Pca2₁ HfO2 with 6.25% Nd on cation sites, compensated by vacancies on 1.56% of O sites ((111)-oriented film, ε = 0% (biaxial), one Hf30Nd2O63 special quasirandom structure, monodomain, x1 along the long cell axis, x3 along P referenced to fluorite) was studied in DFT-LDA (remark: not checked against measurements), where its piezoelectric constant e33 equals -1.51 C/m², its piezoelectric constant e31 equals -1.17 C/m², its piezoelectric constant e32 equals -1.39 C/m², its piezoelectric constant e15 equals -0.15 C/m² and its piezoelectric constant e24 equals 0.68 C/m².

Within r2SCAN+rVV10, Pca2₁ HfO2 with 12.5% Al on cation sites, compensated by vacancies on 3.12% of O sites ((111)-oriented film, ε = 0% (biaxial), one Hf28Al4O62 special quasirandom structure, monodomain, x1 along the long cell axis, x3 along P referenced to fluorite) (remark: not checked against measurements; a more distorted form of the stress-free polar phase is lower) is found to have a piezoelectric constant e33 of -2.47 C/m², a piezoelectric constant e31 of -2.36 C/m², a piezoelectric constant e32 of -1.77 C/m², a piezoelectric constant e15 of -0.25 C/m² and a piezoelectric constant e24 of 0.43 C/m².

Within DFT (PBEsol), Pca2₁ ZrO2 with 6.25% Y on cation sites, compensated by vacancies on 1.56% of O sites ((111)-oriented film, ε = 0% (biaxial), one Zr30Y2O63 special quasirandom structure, monodomain, x1 along the long cell axis, x3 along P referenced to fluorite) (remark: not checked against measurements) is found to have a piezoelectric constant e33 of -1.32 C/m², a piezoelectric constant e31 of -1.11 C/m², a piezoelectric constant e32 of -1.62 C/m², a piezoelectric constant e15 of -0.17 C/m² and a piezoelectric constant e24 of 0.77 C/m².

Within HSE06 hybrid DFT, polar orthorhombic (Pca21) Hf0.5Zr0.5O2 with Y on 6.25% of the cation sites, compensating vacancies on 1.56% of the O sites and uncompensated vacancies on 3.12% of the O sites (stress-free, one quasi-random Hf15Zr15Y2O61 cell, single domain, axis 1 the long one and 3 along the polarization as counted from fluorite) (remark: not checked against measurements) is found to have a piezoelectric constant e33 of -1.36 C/m², a piezoelectric constant e31 of -1.36 C/m², a piezoelectric constant e32 of -1.34 C/m², a piezoelectric constant e15 of -0.24 C/m² and a piezoelectric constant e24 of 0.53 C/m².